formula & case & method & result \\
\hline
I* on Ir(111) in the presence of 1.9 adsorbed MeCp per nm² & supercell area of 1.61 nm² & rev-vdW-DF2 & q_Bader(ads) -0.05 e; change in surface work function after adsorption -0.15 eV; highest unscaled harmonic adsorbate frequency ω_max 112 cm⁻¹ \\
hydroxylated α-cristobalite SiO2(101) (single silanols, 4.9 OH/nm²) & reaction O-Al(OMe)2* + H2O → O-Al(OH)(OMe)* + MeOH (co-reactant's ligand exchange; following O-H* + Al(OMe)3 → O-Al(OMe)2* + MeOH; the grafted Al is bonded to one O and one OH of the surface), cell area 1.63 nm² & r2SCAN+rVV10 & E_HOMO − E_vac of the slab after the reaction step with any gaseous product removed -7.33 eV; energy of the slab's lowest unoccupied state relative to the vacuum level after reaction and removal of any gas-phase product -1.89 eV; shift in the cell's dipole toward the vacuum after the step and purge of any gaseous product, referenced to the pre-step surface -0.07 e Å \\